{"compound": "amorphous InGaZnO4 (cooled at 270 K/ps)", "system": "In atom (neighbours O at 2.07, 2.13, 2.21, 2.29, 2.39 and 2.51 Å; nearest metal Ga at 3.08 Å; 4.06 Å from the defect) at an O vacancy (charge +1; the missing O was bonded to 2 In and 1 Ga; nearest metals Ga at 1.3 Å, In at 2.3 Å, In at 3.0 Å, Zn at 3.1 Å and Zn at 3.6 Å)", "method": "HSE06 on r2SCAN geometries", "remark": "not checked against measurements; a learned potential made the glass; it may ionize in a larger cell; this method's Ga and In couplings were 30 to 70% too small in two measured radicals; the isotropic part lacks core polarization; this form is never the stable one in HSE06", "Fermi contact term for ¹¹⁵In [MHz]": 222, "smallest-magnitude eigenvalue of the In-115 hyperfine matrix [MHz]": 219, "intermediate-magnitude principal value of the ¹¹⁵In hyperfine tensor [MHz]": 220, "principal ¹¹⁵In hyperfine coupling constant of greatest magnitude [MHz]": 227}
{"compound": "Ge(110) surface with H termination", "system": "reaction Ge2H6(g) + H* → GeH3* + GeH4(g) (exchange with a surface group; the molecule's Ge atom gives one of its own H atoms to the leaving group, and takes the surface's) at a surface Ge atom, 1.36 nm² cell", "method": "HSE06-D3(BJ)//r2SCAN+rVV10", "remark": "not checked against measurements", "adsorption energy before reaction, E(adsorbed) − E(separated) [eV]": -0.37, "net reaction energy including product desorption, from separated reactants to separated products [eV]": -0.33, "pre-desorption reaction energy, from separated reactants to adsorbed products [eV]": -0.56, "product desorption energy [eV]": 0.22}
{"compound": "B2CLaRh2", "space_group": "No. 139", "system": "r2SCAN structure", "method": "r2SCAN + Boltzmann transport with a constant mean free path", "remark": "not checked against measurements", "three-axis-averaged transverse orbital Δρ/ρ(0) at Bℓ = 100 T nm (ℓ the mean free path) [%]": 0.98, "three-axis-averaged transverse orbital Δρ/ρ(0) at Bℓ = 1000 T nm (ℓ the mean free path) [%]": 28, "orbital contribution to the longitudinal magnetoresistance at Bλ = 100 T nm, averaged over x, y and z [%]": 0.21, "orbital contribution to the longitudinal magnetoresistance at Bλ = 1000 T nm, averaged over x, y and z [%]": 7.1}
{"compound": "diamond cubic Si", "space_group": "Fd-3m", "system": "interstitial N, net spin 1 μB at charge 0 and 0 μB at charge -1, in a metastable form at charge 0", "method": "DD-r2SCAN", "remark": "such values missed their lab check", "emission FWHM at 0 K for electron capture in charge state 0 [eV]": 0.11, "PL band width W(0 K) for hole capture by the -1 state [eV]": 0.08}
{"compound": "clean NiAl(110)", "system": "F atom (bonded to 2 Al of the surface) of reacted ClF3 (split into Cl (on Al and Ni) and 3 × F (on Al)), coverage 1.08 per nm²", "method": "RPBE ΔSCF on r2SCAN+rVV10 geometries", "remark": "its lab check passed, but had no case like this; other products may be lower", "F 1s core-level binding energy relative to EF (calibrated against one experimental peak) [eV]": 685.24}
{"compound": "single Sn-for-Si substitution 3.1 Å beneath the terminating Ni layer of δ-Ni2Si(100)", "system": "axes b < a < c", "method": "RPBE on rescaled rev-vdW-DF2 geometries", "remark": "the same calculation in rev-vdW-DF2 missed its lab check on pure metals; the clean slab may be magnetic", "E_f(Sn_Si) with μ_Sn from solid α-Sn and μ_Si from solid Si [eV]": 1.77}
{"compound": "bare Cu(111)", "system": "HfCl4 adsorbed on a full inhibitor layer of (dimethylamino)dimethyl(octyl)silane (bound by SiMe2(nOct)(NMe2) → SiC12H28N* + ½ H2; 1.3 per nm²), less one molecule per cell,, 1.48 nm² cell", "method": "r2SCAN+rVV10", "shortest Cl–Cu distance between the molecule and the surface (Cl in the molecule, Cu in the surface) [Å]": 2.41, "shortest Hf–Cu distance between the molecule and the surface (Hf in the molecule, Cu in the surface) [Å]": 2.69, "Δz of the precursor's Hf from the undisturbed layer's top heavy atom, positive above it [Å]": -2.3, "net Bader charge of the adsorbed molecule [e]": -0.33}
{"compound": "MgO", "space_group": "No. 225", "system": "Mg-site vanadium, with the pure elements as reservoirs", "method": "rev-vdW-DF2 with HSE06 band edges", "remark": "not checked against measurements", "midgap formation energy [eV]": 1.74, "ground-state defect charge for EF − EV = Eg/2 [e]": 1}
{"compound": "hydroxylated β-Ga2O3(010) surface with 5.8 terminal and 5.8 bridging OH groups per nm²", "system": "adsorbed product of the step OH* + EtSH → SEt* + H2O, coverage 0.73 per nm²", "method": "r2SCAN on r2SCAN+rVV10 geometries", "remark": "the product may have lower forms", "vacuum level (VL) shift due to the adsorbate, referenced to the adsorbate-free surface [eV]": -0.02}
{"compound": "pair of neutral Na and Ta atoms in vacuum", "system": "lowest electronic state found, spin-unrestricted", "method": "scalar-relativistic r2SCAN", "⟨S**2⟩ at r = 0.6 Å": 2.01, "⟨S**2⟩ at r = 0.7 Å": 0.00, "⟨S**2⟩ at r = 0.8 Å": 0.00, "⟨S**2⟩ at r = 0.9 Å": 0.00, "⟨S**2⟩ at r = 1 Å": 0.00, "⟨S**2⟩ at r = 1.1 Å": 0.00}
{"compound": "Pbca-phase HfO2:Sn (Sn on 6.25% of cation sites) containing uncompensated vacancies on 1.56% of O sites", "system": "stress-free, one quasi-random Hf30Sn2O63 cell", "method": "r2SCAN+rVV10", "remark": "not checked against measurements", "shortest lattice parameter of the pseudocubic cell [Å]": 4.982, "intermediate pseudocubic lattice parameter [Å]": 5.059, "maximum pseudocubic lattice parameter [Å]": 5.224}
{"compound": "CH2NH* dissociation to CHNH* + H* at the (0001) surface of ruthenium", "method": "harmonic transition-state theory on r2SCAN+rVV10//rev-vdW-DF2", "remark": "the same calculation in rev-vdW-DF2 missed its lab check on barriers", "log10 kf(200 °C) in s⁻¹": 13.0, "log10 kf(300 °C) in s⁻¹": 13.1, "log10 kf(400 °C) in s⁻¹": 13.1, "log10 of the reverse rate constant in s⁻¹ at 300 °C, per site at unit coverages": 7.0, "log10 γ at 300 °C, γ = reaction probability per gas-surface collision": 0.0}
{"compound": "gas-phase dissociation TiCl2(NMe2)⁻ → TiCl2 + NMe2⁻", "method": "ωB97M-V//ωB97X-D3(BJ)", "remark": "not checked against measurements", "0 K dissociation energy [eV]": 4.13}
{"compound": "Al(CH3CH(CH3)O)Cl2 adsorbed on Al-terminated Al3Ti(110)", "method": "detailed balance with unit sticking on rev-vdW-DF2", "remark": "this method missed its lab check on binding energies", "log10 k_des (s⁻¹) at 200 °C": -9.5, "log10 k_des (s⁻¹) at 300 °C": -4.7, "log10 k_des (s⁻¹) at 400 °C": -1.4}
{"compound": "α-cristobalite SiO2(101) surface with 4.9 single silanols/nm²", "system": "etch step (*O)2(*S)SiF + CH3F(g) → (*O)2SiF2 + *S(CH3) (CH3F breaking the Si-S back bond; S in place of one of the site's O neighbours), 1.63 nm² cell", "method": "transition-state theory on HSE06-D3(BJ)//r2SCAN+rVV10 with a CCSD(T) cluster correction", "remark": "r2SCAN+rVV10 missed its lab check on barriers", "log10 of the reaction rate per free site in s⁻¹ from the gas phase at 1 Torr and 25 °C": -29.4, "log10 of the reaction rate per free site in s⁻¹ from the gas phase at 1 Torr and 250 °C": -16.1, "log10 of the reaction rate per free site in s⁻¹ from the gas phase at 1 Torr and 600 °C": -8.8, "log₁₀ of the surface reaction rate constant k (s⁻¹) from the adsorbed state at 25 °C": -25.4, "log₁₀ of the surface reaction rate constant k (s⁻¹) from the adsorbed state at 250 °C": -9.9, "log₁₀ of the surface reaction rate constant k (s⁻¹) from the adsorbed state at 600 °C": -1.6}
{"compound": "HF adsorbed on amine-functionalized monoclinic HfO2(001) with bridging NH2 and bridging OH at 3.8 and 3.8 per nm², respectively", "system": "coverage 0.95 per nm², reacted: split into F (on Hf) and H (on N), 1 F-H bond opened", "method": "ωB97M-V//r2SCAN+rVV10", "remark": "not checked against measurements; the surface is metastable, as it has a lower form; other products may be lower", "E_ads for reactive adsorption from the gas phase (negative if exothermic) [eV]": -2.14}
{"compound": "F on Se's site beside a vacancy of Se across the layer in free-standing monolayer 2H-WSe2", "method": "rev-vdW-DF2", "charge state with the lowest formation energy at midgap EF [e]": 0.00}
{"compound": "O_i point defect near the interface of a-HfO2 on a-InGaZn4O7", "system": "1.9 Å into the amorphous HfO2 from interface 1, bonded to 2 Hf + 1 O at charge +2, bonded to 4 Hf at charge -2", "method": "HSE06", "remark": "one site in one model; a metastable level; the glass itself may hold the carrier; this method missed its lab check; includes rebonding", "ΔQ = (Σ mi ΔR_i²)^½ between charge states 0 and -1 [amu^½ Å]": 17.2}
{"compound": "gaseous OsF4", "system": "name: osmium tetrafluoride", "method": "ωB97M-V//ωB97X-D3(BJ)", "contribution of osmium 5d atomic orbitals to the molecular orbital holding the excess electron in the relaxed anion [%]": 72, "contribution of osmium 6s atomic orbitals to the molecular orbital holding the excess electron in the relaxed anion [%]": 26, "r_rms (added-electron orbital, anion at its optimized geometry) [Å]": 1.3}
{"compound": "InP(110) clean surface", "system": "reaction Zn(CH3)2(g) → ZnCH3* + CH3* (dissociative adsorption; ZnCH3 goes to the P atom and CH3 to the In atom) at two bonded surface atoms (bare In and bare P), 1.47 nm² cell", "method": "RPBE//r2SCAN+rVV10", "remark": "not checked against measurements", "adsorption energy before reaction, E(adsorbed) − E(separated) [eV]": 0.32, "reaction energy ΔE, separated reactants → product [eV]": -0.36}
{"compound": "4H-CSi", "system": "complex formed by Si-site Sc and H in an interstitial position, 4H polytype, charge 0, Cs symmetry, local vibrational mode: the 4th highest of 4, mostly of atoms other than the defect's H, in a phonon gap", "method": "r2SCAN", "fractional contribution to the mode kinetic energy from a C neighbour 1.08 Å away from the H of the defect": 0.64, "fractional contribution to the mode kinetic energy from a Sc atom in the neighbourhood of the defect": 0.08, "fractional contribution of the defect's hydrogen atom to the kinetic energy of the mode": 0.05}
{"compound": "amorphous InZnO_x (In/Zn = 1/1)", "system": "In atom (with a share of the trapped electrons; neighbours O at 2.06, 2.23, 2.24 and 2.26 Å; nearest metal Zn at 2.73 Å; 4.39 Å from the defect) at interstitial H (charge -1; as a hydroxyl; nearest metals Zn at 2.4 Å, Zn at 2.5 Å, In at 2.5 Å, In at 2.6 Å and In at 2.7 Å)", "method": "HSE06 ΔSCF on r2SCAN geometries", "remark": "not checked against measurements; a learned potential made the glass; it may ionize in a larger cell; metals trap two of the electrons, and in HSE06 such forms are almost never as stable as charge +1; includes a lasting rearrangement of the glass; without the cell's charged background, about 0.2 eV higher per unit of positive charge", "core-electron binding energy shift ΔCEBE of In 3d from the In mean in the defect-free film [eV]": -0.57}
{"compound": "bare Ag(111)", "system": "ordered monolayer of the thiol C8H18S (R-SH → RS* + ½ H2, R = octyl), 4.63 molecules per nm², 1 per cell", "method": "BEEF-vdW on rev-vdW-DF2 geometries", "remark": "not checked against measurements; without the metal adatoms that real thiolates bind", "monolayer formation energy per molecule from the uncoated substrate and the vapor (negative values favorable) [eV]": -0.84}
{"compound": "amorphous 1:1:2 indium-gallium-zinc oxide", "system": "O atom (bonded to 1 Ga and 2 Zn; 2.46 Å from the defect) at interstitial H (charge -1; as H on metal; nearest metals Zn at 1.7 Å, Zn at 1.9 Å, In at 2.2 Å, Zn at 2.7 Å and Ga at 3.5 Å)", "method": "r2SCAN", "remark": "such values missed their lab check; a learned potential made the glass; usually not the lowest form at this charge", "¹⁷O C_Q [MHz]": 3.56, "electric field gradient asymmetry parameter": 0.08}
{"compound": "dissociation of surface-bound cyclo[CH(SiI3)CHCHCHCH] into cyclo[CH(SiI2)CHCHCHCH]* and I* on TaSi2(10-12) terminated by Si", "method": "r2SCAN+rVV10//rev-vdW-DF2", "remark": "not checked against measurements; the surface itself rearranges", "ΔE_rxn (species adsorbed separately) [eV]": -1.55}
{"compound": "OH/H-terminated GaAs(110) (one OH on each surface Ga, one H on each surface As)", "system": "band of the As-H stretch of AsH bonded to three Ga (6 modes per cell), 1.4 nm² cell", "method": "PBEsol", "average length of the stretching bonds [Å]": 1.518}
{"compound": "alpha-Al2O3", "system": "Al-site Be, in its lowest form at each charge", "method": "HSE06", "remark": "the supercell may bias an open shell's anisotropy; not checked against measurements", "CTL (+1/0) referenced to the valence band edge, cell volume changed hydrostatically by -1.5% [eV]": 0.802, "CTL (+1/0) referenced to the valence band edge, cell volume changed hydrostatically by +1.5% [eV]": 0.860, "(+1/0) charge transition level above the VBM at -2% biaxial strain in the (001) plane [eV]": 0.734, "(+1/0) charge transition level above the VBM at +2% biaxial strain in the (001) plane [eV]": 0.739, "CTL (+1/0) from the valence band edge at -1% strain, [100] uniaxial loading, most favourable orientation [eV]": 0.809, "CTL (+1/0) from the valence band edge at +1% strain, [100] uniaxial loading, most favourable orientation [eV]": 0.811}
{"compound": "pair of neutral W and Au atoms in vacuum", "system": "lowest electronic state found, spin-unrestricted", "method": "scalar-relativistic r2SCAN", "⟨S**2⟩ at r = 0.45 Å": 0.75, "⟨S**2⟩ at r = 0.5 Å": 3.76, "⟨S**2⟩ at r = 0.6 Å": 3.76, "⟨S**2⟩ at r = 0.7 Å": 8.76, "⟨S**2⟩ at r = 0.8 Å": 8.76, "⟨S**2⟩ at r = 0.9 Å": 8.76}
{"compound": "anatase TiO2 co-doped with 1 In and 1 Sb on Ti sites per 8 formula units", "system": "lowest arrangement found, stress-free, space group P1, the ideal anatase cell's axes a ≤ b, single domain at 0 K and fixed strain", "method": "r2SCAN+rVV10 with PBEsol's Born charges and ε∞", "remark": "this method missed its lab check; the cell is polar, so this may be a frozen ferroelectric's response", "⟨εs⟩": 48.4, "static k-value in the a direction": 56.1, "static dielectric tensor component εbb": 65.5, "εc(0)": 23.5}
{"compound": "loss of Cl⁻ from GeCl2 on gas-phase electron attachment to leave neutral GeCl", "method": "PBE0-D3(BJ)//ωB97X-D3(BJ)", "remark": "not checked against measurements", "Eth (thermochemical, 0 K) [eV]": 0.55}
{"compound": "atomic I adsorbed on Si-terminated ZrSi2(021) (axes c < a < b)", "method": "detailed balance with unit sticking on rev-vdW-DF2", "remark": "this method missed its lab check on binding energies", "log10 k_des (s⁻¹) at 200 °C": -17.7, "log10 k_des (s⁻¹) at 300 °C": -12.1, "log10 k_des (s⁻¹) at 400 °C": -8.3}
{"compound": "gas-phase dissociation SiF2(OtBu)⁺ → SiF2⁺ + OtBu", "method": "ωB97M-V//ωB97X-D3(BJ)", "remark": "not checked against measurements", "0 K dissociation energy [eV]": 6.20}